DFT results

- clean monoclinic HfO₂(1̄11) surface, one impact of a neutral 25 eV Kr atom, incidence along the surface normal, lateral distance 0.80 Å to the O atom 1.2 Å below the top and 1.59 Å to the Hf atom 1.2 Å below the top, slab temperature 0 K, at peak projectile force: r²SCAN molecular dynamics (remark: one trajectory, not a mean) force experienced by the projectile 25.8 eV/Å, nearest-neighbour projectile–Hf separation dNN 1.96 Å, height of the topmost host atom minus that of the projectile 0.10 Å, E_kin,proj 6.79 eV